At the r²SCAN level, tetragonal ordered Hf0.2Zr0.8N (I4/mmm) (-2.4% biaxial strain in the (001) plane) shows a N(E) within ~0.2 eV of E_F of 0.294 states/eV per atom, a ΔE vs. the undeformed cell of 29.75 meV/atom and an average in-plane stress (σ_xx + σ_yy)/2 (tensile > 0) of -17.78 GPa.